Simulation summary

## RuIr2CuAl4 (P4mm)
DFT (LDA) results
remark: doubtful: it includes the strain energy of another functional's geometry
formation energy: -0.74 eV atom⁻¹

## Zr$_{2}$Ti$_{2}$PbSn (I4mm)
vdW-DF-C09 results
remark: doubtful: it includes the strain energy of another functional's geometry
formation energy: -0.32 eV atom⁻¹

## La2Y3Ta2O12 (C2/m)
r²SCAN+D3(BJ)-ATM results
formation energy: -3.61 eV atom⁻¹

## SnSi$_{4}$Ge$_{2}$C (Cm)
PET-OMAD-S (machine-learned potential) results
formation energy: 0.22 eV atom⁻¹

## Mg$_{3}$CdHg$_{2}$S$_{6}$ (C2/m)
DFT (PBEsol) results
formation energy: -0.78 eV atom⁻¹

## TiAg$_{4}$Al (Cmmm)
r²SCAN+SOC results
formation energy: -0.02 eV atom⁻¹

## Ti$_{3}$ZnAl$_{2}$ (P4/mmm)
MACE-MPA-0 (machine-learned potential) results
formation energy: -0.35 eV atom⁻¹

## ordered Mg$_{0.5}$Cd$_{0.5}$SiAs$_{2}$ (I$\bar{4}$)
rev-vdW-DF2 results
remark: doubtful: it includes the strain energy of another functional's geometry
formation energy: -0.19 eV atom⁻¹

## Mg2CdZnO4 (R3m)
DFT (r2SCAN) results
formation energy: -2.14 eV atom⁻¹

## Ta2Pb (Cmcm)
DFT (r2SCAN) results
formation energy: 0.32 eV atom⁻¹

## ordered Nb$_{3}$Te$_{0.5}$Se$_{0.5}$ (Pm$\bar{3}$)
PET-OMAD-S (machine-learned potential) results
formation energy: -0.21 eV atom⁻¹

## LaYCu$_{2}$S$_{4}$ (P$\bar{3}$m1)
DFT (r2SCAN) results
formation energy: -1.53 eV atom⁻¹

## Cu$_{2}$CdSiSe$_{2}$Te$_{2}$ (Fmm2)
WC results
remark: doubtful: it includes the strain energy of another functional's geometry
formation energy: -0.23 eV atom⁻¹

## Sc4PdNi2Cu (R-3m)
vdW-DF-C09 results
formation energy: -0.56 eV atom⁻¹

## As$_{2}$OSe$_{2}$ (C2/m)
rVV10 results
formation energy: -0.40 eV atom⁻¹

## GeSc$_{4}$STe$_{6}$ (P$\bar{3}$m1)
DFT (LDA) results
remark: doubtful: it includes the strain energy of another functional's geometry
formation energy: -1.07 eV atom⁻¹

## Li$_{5}$Ni (P$\bar{6}$2m)
DFT (r2SCAN) results
formation energy: 0.13 eV atom⁻¹

## LaLiSTe (R$\bar{3}$m)
DFT (LDA) results
formation energy: -1.72 eV atom⁻¹

## RuCuAl (Fmmm)
SevenNet-0 (machine-learned potential) results
remark: doubtful: it relaxed to a cell whose proportions differ from the given one's by over 8%
formation energy: -0.08 eV atom⁻¹

## Ta2VPt (P4/mmm)
MACE-MPA-0 (machine-learned potential) results
formation energy: -0.31 eV atom⁻¹

## SrAuGe3 (I4mm)
PET-OMAD-S (machine-learned potential) results
formation energy: -0.47 eV atom⁻¹

## TiWPtAl$_{3}$ (Amm2)
DFT (LDA) results
remark: doubtful: it includes the strain energy of another functional's geometry
formation energy: -0.49 eV atom⁻¹

## KClF$_{2}$ (R$\bar{3}$m)
DFT (PBEsol) results
formation energy: -1.74 eV atom⁻¹

## LaTi$_{2}$TaO$_{8}$ (I$\bar{4}$m2)
DFT (PBEsol) results
formation energy: -3.02 eV atom⁻¹

## BiTeO (I4/mmm)
r²SCAN+D4 results
formation energy: -0.74 eV atom⁻¹

## TaVMn$_{4}$Ga$_{2}$ (I4/mmm)
MS0 results
remark: doubtful
formation energy: -0.27 eV atom⁻¹

## ScFBrI (R3m)
BEEF-vdW results
formation energy: -2.30 eV atom⁻¹

## TiGa (Amm2)
hybrid DFT (HSE06) results
formation energy: -0.44 eV atom⁻¹

## W2CuAl5 (P4/mmm)
PET-OMAD-S (machine-learned potential) results
formation energy: -0.13 eV atom⁻¹

## In4AlSb5 (I-4m2)
DFT (r2SCAN) results
formation energy: -0.24 eV atom⁻¹

## Li$_{2}$MgGeSe$_{2}$S$_{2}$ (C2)
hybrid DFT (HSE06) results
formation energy: -1.09 eV atom⁻¹

## NaAg3Cl3Br (P4/mmm)
AM05 results
formation energy: -0.66 eV atom⁻¹